Calculated properties

optB88-vdW//rev-vdW-DF2 run on CH2CHCH2 on CO-precovered Ir(211) (7.3 CO/nm²), 1.09 nm² cell (remark: the same calculation in rev-vdW-DF2 missed its lab check on clean surfaces; the layer rearranges into a higher form than its reference, and a lower one may exist; the layer has a lower arrangement that the search missed) finished: formation energy with CH4(g) and H2(g) as reference states = 1.57 eV, adsorption energy difference from the bare surface (positive if weaker) = 0.74 eV
r2SCAN+rVV10//rev-vdW-DF2 run on H* on Ni/Si-terminated NiSi(111) with 2.6 PF3* per nm², 1.16 nm² cell (remark: the same calculation in rev-vdW-DF2 missed its lab check on clean surfaces) finished: formation energy w.r.t. H2 gas = -0.91 eV, adsorption energy difference from the bare surface (positive if weaker) = -0.17 eV
HISS run on H_i near a-SiO2 on β-Ga2O3(-201), 5.2 Å into the β-Ga2O3 from interface 2, bonded to 1 O at charge +1, bonded to 2 Ga at charge -1, Fermi level at the VBM of β-Ga2O3, against H2 molecules (remark: one site in one model; not checked against measurements) finished: formation energy (q = -1) = 5.86 eV
DFT-HSE06 run on oxygen interstitial close to the amorphous HfO2/amorphous In3GaZn2O8 interface, 5.9 Å into the amorphous HfO2 from interface 1, bonded to 2 Hf + 1 O at charge +2, bonded to 3 Hf at charge -2, Fermi level at the VBM of amorphous In3GaZn2O8, against O2 molecules (remark: one site in one model; includes a wider rearrangement of the stack; the defect moves or rebonds away from this site; not converged with the cell's size; its depth differs with its charge; not checked against measurements) finished: formation energy (q = -2) = 3.61 eV
optB88-vdW//rev-vdW-DF2 run on Al(dmap) adsorbed on Al/Cu-terminated θ-CuAl2(101), dmap: 1-dimethylamino-2-propoxide (remark: the same calculation in rev-vdW-DF2 missed its lab check) finished: formation energy relative to Al(s), CH4(g), H2O(g), NH3(g) and H2(g) = 1.85 eV
HSE06 (relaxed in HSE06) run on interstitially incorporated O2 molecule in amorphous gallium-zinc oxide (Ga:Zn molar ratio of 2:1), at a site beside a void where it rests at charge 0 as a triplet O2 molecule, with O bonded to no metal, and O bonded to no metal, Fermi level at the conduction band minimum, against O2 gas (remark: a learned potential made the glass; not checked against measurements, and a related check on crystals missed; without dispersion; one site in one model) finished: defect formation energy, q = 0 = 0.79 eV, defect formation energy, q = -1 = -0.10 eV, defect formation energy, q = -2 = -1.36 eV
DFT-r2SCAN run on O vacancy near the interface of Hf0.5Zr0.5O2/SiO2 on Si(001), 1.0 Å into the amorphous SiO2 from interface 4, the lower (001) face of Si against SiO2, at a site bonded to 2 Si, Fermi level at the VBM of Si, against O2 molecules (remark: one site in one model; not converged with the cell's size; not checked against measurements) finished: formation energy (q = +2) = 6.03 eV
DFT-HSE06 run on interstitial H near the HfO2/Ge(001) interface, 7.0 Å into the Ge from interface 1, the upper (001) face of Ge against HfO2, bonded to 2 Ge at charge +1, bonded to 1 Ge at charge -1, Fermi level at the VBM of Ge, against H2 molecules (remark: one site in one model; not checked against measurements) finished: formation energy (q = +1) = 1.28 eV, formation energy (q = 0) = 1.78 eV, formation energy (q = -1) = 1.94 eV
DFT-r2SCAN run on missing Si atom near the interface of SiO2 with Si(001) (model 3), 4.9 Å into the Si from interface 1, at a site bonded to 4 Si, Fermi level at the VBM of Si, against Si (remark: one site in one model; not checked against measurements) finished: formation energy (q = +2) = 3.86 eV, formation energy (q = +1) = 3.57 eV, formation energy (q = -2) = 4.60 eV
rev-vdW-DF2 run on H* on Al-terminated RuAl(100) with Cl preadsorbed at a coverage of 5.6 nm⁻², 1.07 nm² cell (remark: this method missed its lab check on clean surfaces; the search may have missed a lower arrangement of the layer) finished: formation energy w.r.t. H2 gas = -0.34 eV, adsorption energy difference from the bare surface (positive if weaker) = -0.15 eV
r2SCAN+rVV10//rev-vdW-DF2 run on Mo((CH3)3CN)2(N(CH3)2) adsorbed on Si-terminated Mo5Si3(110) (remark: the same calculation in rev-vdW-DF2 missed its lab check) finished: ΔEf [Mo(s), CH4(g), NH3(g), H2(g) reference] = 7.29 eV
optB88-vdW//rev-vdW-DF2 run on AlCp adsorbed on Al-terminated NiAl(100) (remark: the same calculation in rev-vdW-DF2 missed its lab check; an adsorbate's ring lies on the surface, and has nearly left its metal) finished: formation energy (against AlCp(g)) = -2.61 eV, formation energy with Al(s), CH4(g) and H2(g) as reference states = 3.98 eV
RPBE//rev-vdW-DF2 run on CN(ads) on HfSi(210) (Si-term., b < c < a) (remark: the same calculation in rev-vdW-DF2 missed its lab check) finished: ΔEf (vs. CH4(g), NH3(g), H2(g)) = 2.55 eV
DFT-HSE06 run on oxygen interstitial close to the amorphous Al2O3/amorphous InGaZnO4 interface, 4.4 Å into the amorphous InGaZnO4 from interface 1, bonded to 2 O at charge +2, bonded to 2 Ga + 1 Zn at charge -2, Fermi level at the VBM of amorphous InGaZnO4, against O2 molecules (remark: one site in one model; its depth differs with its charge; not checked against measurements) finished: formation energy (q = +1) = -0.10 eV
rev-vdW-DF2 run on adsorbed cyclo-C(O)CH2CH2CCHCH2CH2CH on the (111) surface of platinum (remark: this method missed its lab check) finished: ΔEf (vs. H2O(g), CH4(g), H2(g)) = 7.31 eV
rev-vdW-DF2 run on SiHI2 adsorbed on Si-terminated IrSi(011) (axes b < a < c) carrying 8.3 preadsorbed I per nm², 1.57 nm² cell (remark: this method missed its lab check on clean surfaces; the layer rearranges into a higher form than its reference, and a lower one may exist; an adsorbed state may be short-lived) finished: ΔEf (vs. HI(g), SiH4(g), H2(g)) = -0.63 eV, adsorption energy difference from the bare surface (positive if weaker) = 2.83 eV
r2SCAN+rVV10//rev-vdW-DF2 run on BH2 adsorbed on Ru(0001) precovered with 11.8 O per nm², 1.02 nm² cell (remark: the same calculation in rev-vdW-DF2 missed its lab check on clean surfaces) finished: formation energy with BH3(g) and H2(g) as reference states = -1.56 eV, adsorption energy difference from the bare surface (positive if weaker) = 0.99 eV
DFT-HSE06 run on oxygen interstitial close to the amorphous HfO2/amorphous In2O3 interface, 2.4 Å into the amorphous HfO2 from interface 1, bonded to 1 Hf + 2 O at charge +2, bonded to 2 Hf + 2 In at charge -2, Fermi level at the VBM of amorphous In2O3, against O2 molecules (remark: one site in one model; its depth differs with its charge; not checked against measurements) finished: formation energy (q = +2) = -0.76 eV
HISS run on Si monovacancy near the interface between Si4O5N2 and Si(001), 0.6 Å into the Si from interface 2, at a site bonded to 2 O + 2 Si, Fermi level at the VBM of Si, against Si (remark: one site in one model; includes a wider rearrangement of the stack; its rebonding leaves an atom further out short of a bond; not checked against measurements) finished: formation energy (q = +2) = 3.68 eV
rev-vdW-DF2 run on Cp adsorbed on Si-terminated TaSi2(10-12) precovered with 15.7 Si per nm², 1.53 nm² cell (remark: this method missed its lab check on clean surfaces; the layer has a lower arrangement that the search missed; the layer is metastable) finished: formation energy with CH4(g) and H2(g) as reference states = 4.62 eV, adsorption energy difference from the bare surface (positive if weaker) = -0.57 eV
rev-vdW-DF2 run on AlH(CH3) on the Al/Sc-terminated (111) surface of Al3Sc at an initial Br coverage of 8.6 atoms nm⁻², 1.16 nm² cell (remark: this method missed its lab check on clean surfaces; an adsorbed state may be short-lived) finished: formation energy with respect to solid Al and gas-phase CH4 = 0.46 eV, adsorption energy difference from the bare surface (positive if weaker) = 0.78 eV
RPBE//rev-vdW-DF2 run on CHCHCHC adsorbed on the Rh(100) surface (remark: the same calculation in rev-vdW-DF2 missed its lab check) finished: formation energy with CH4(g) and H2(g) as reference states = 4.92 eV
DFT-HSE06 run on interstitial O near the interface of amorphous HfO2 on amorphous Al2O3, 4.9 Å into the amorphous Al2O3 from interface 1, bonded to 2 Al + 1 O at charge 0, bonded to 3 Al at charge -2, Fermi level at the VBM of amorphous HfO2, against O2 molecules (remark: one site in one model; not converged with the cell's size; not checked against measurements) finished: formation energy (q = 0) = 1.03 eV
DFT-HSE06 run on V_Ga close to the interface of Al2O3 on the Ga-terminated (001) face of GaAs, 9.0 Å into the GaAs from interface 2, the lower cation-terminated (001) face of GaAs against Al2O3, at a site bonded to 4 As, Fermi level at the VBM of GaAs, against α-Ga (remark: one site in one model; a hybrid's energy for a metal is a doubtful reference; not checked against measurements) finished: formation energy (q = -1) = 4.23 eV, formation energy (q = -2) = 4.61 eV, formation energy (q = -3) = 5.35 eV
r2SCAN+rVV10//rev-vdW-DF2 run on AlBrI adsorbed on Al-terminated D023-ZrAl3(110) (remark: the same calculation in rev-vdW-DF2 missed its lab check) finished: ΔEf [Al(s), HBr(g), HI(g), H2(g) reference] = -3.69 eV
HISS run on O vacancy in the vicinity of the a-HfO2/a-La2O3 interface, 0.4 Å into the amorphous HfO2 from interface 2, at a site bonded to 3 Hf + 1 La, Fermi level at the VBM of amorphous La2O3, against O2 molecules (remark: one site in one model; not converged with the cell's size; a lower structure may be missing; not checked against measurements) finished: formation energy (q = +2) = -1.60 eV
rev-vdW-DF2 run on CH3CH2O/Mo(110) with 2.3 acac nm⁻² preadsorbed, 1.75 nm² cell, acac: acetylacetonate (remark: this method missed its lab check on clean surfaces; the layer has a lower arrangement that the search missed) finished: ΔEf (vs. CH4(g), H2O(g), H2(g)) = 0.03 eV
RPBE//rev-vdW-DF2 run on H* on Si-terminated NbSi2(10-12) with N preadsorbed at a coverage of 5.9 nm⁻², 1.53 nm² cell (remark: the same calculation in rev-vdW-DF2 missed its lab check on clean surfaces; the surface itself rearranges; the layer has a lower arrangement that the search missed) finished: formation energy w.r.t. H2 gas = -0.32 eV, adsorption energy difference from the bare surface (positive if weaker) = 0.00 eV
HISS run on O vacancy in the vicinity of the a-SiO2/a-La2O3 interface, 2.9 Å into the amorphous La2O3 from interface 2, at a site bonded to 4 La, Fermi level at the VBM of amorphous La2O3, against O2 molecules (remark: one site in one model; includes a wider rearrangement of the stack; not converged with the cell's size; a lower structure may be missing; not checked against measurements) finished: formation energy (q = +2) = -2.78 eV
rev-vdW-DF2 run on SiH2I adsorbed on Si-terminated PtSi(011) (axes b < a < c) carrying 6.3 preadsorbed I per nm², 1.58 nm² cell (remark: this method missed its lab check on clean surfaces; the surface itself rearranges) finished: ΔEf (vs. SiH4(g), HI(g), H2(g)) = -0.55 eV, adsorption energy difference from the bare surface (positive if weaker) = 1.24 eV
HISS run on O at an interstitial site near the interface between the MoS2 monolayer and its amorphous HfO2 overlayer, 0.1 Å into the monolayer MoS2 from interface 2, bonded to 3 Hf at charge +2, bonded to 3 Hf at charge -2, Fermi level at the VBM of monolayer MoS2, against O2 molecules (remark: one site in one model; the defect moves or rebonds away from this site; its depth differs with its charge; not checked against measurements) finished: formation energy (q = -2) = 3.58 eV
DFT-r2SCAN run on O vacancy near the interface of HfO2/SiO2 on Si(110), 1.9 Å into the amorphous SiO2 from interface 1, the upper (110) face of Si against SiO2, at a site bonded to 2 Si, Fermi level at the VBM of Si, against O2 molecules (remark: one site in one model; not checked against measurements) finished: formation energy (q = 0) = 5.07 eV